[rev-vdW-DF2//r2SCAN+rVV10] Ge(111), with one H on each top Ge atom, etch step (*Ge)SiH2Cl + H2O(g) → *GeH + SiH2Cl(OH)(g) (H2O breaking the last Si-Ge back bond), 1.25 nm² cell (remark: r2SCAN+rVV10 missed its lab check on barriers): activation barrier relative to the adsorbed reactants = 1.05 eV, transition-state energy relative to the separated reactants = 0.88 eV, backward barrier from the surface-bound products = 1.53 eV, ΔE_overall (maximum of later-state minus earlier-state energy, incl. desorption) = 1.05 eV
[HSE06-D3(BJ)//r2SCAN+rVV10] hydroxylated α-cristobalite SiO₂(101) with 4.9 single silanols per nm², reaction O-Fe(iPr-amd)* + H2 → O-FeH* + HiPr-amd (co-reactant's ligand exchange; following O-H* + Fe(iPr-amd)2 → O-Fe(iPr-amd)* + HiPr-amd; the grafted Fe is bonded to one O and one OH of the surface; iPr-amd = N,N'-diisopropylacetamidinato), surface cell area 1.63 nm² (remark: r2SCAN+rVV10 missed its lab check on barriers; a lower path may exist): activation barrier relative to the adsorbed state = 0.71 eV, transition-state energy relative to the separated reactants = 0.61 eV, backward barrier from the adsorbed products = 0.92 eV, ΔE‡_overall, largest rise from any state to a subsequent one, desorption step included = 1.68 eV
[ωB97M-V//r2SCAN+rVV10] H-terminated Si(001)-(2×1) except at the reaction site, reaction PHC(CH3)3* → PH2* + CH2C(CH3)2(g) (β-hydride elimination; the group's β H atom goes to the P atom that bore the alkyl) at the two atoms of one dimer (Si-PHC(CH3)3 and Si-H), surface cell area 2.36 nm² (remark: not checked against measurements; a lower path may exist; a structure isn't fully relaxed): activation energy = 3.07 eV, backward barrier from the adsorbed products = 2.18 eV
[HSE06-D3(BJ)//r2SCAN+rVV10 with a ωB97M-V cluster correction] β-Si3N4(0001) with 6.0 NH2 and 6.0 NH per nm², reaction Si-N-H* + WF6 → Si-N-WF5* + HF (next cycle's ligand exchange; following N-H* + SiCl4 → N-SiCl3* + HCl and then N-SiCl3* + NH3 → N-SiCl2(NH2)* + HCl and then N-SiCl2(NH2)* + NH3 → N-SiCl(NH2)2* + HCl and then N-SiCl(NH2)2* + NH3 → N-Si(NH2)3* + HCl; the grafted Si is bonded to one NH of the surface), 1.50 nm² cell (remark: r2SCAN+rVV10 missed its lab check on barriers): energy barrier relative to the adsorbed reactants = 1.25 eV, transition-state energy relative to the separated reactants = 0.12 eV, backward activation energy from the adsorbed product complex = 0.57 eV, effective activation barrier E_eff (maximum height of any state above any preceding state, desorption included) = 1.25 eV